First-principles data

Ta₄InC₃ (No. 194), Ge(C) defect (site 1 of 2), 16.7% Ge by r2SCAN+rVV10 => density of electronic states g(E) within roughly 0.4 eV on either side of the Fermi level 0.399 states/eV per atom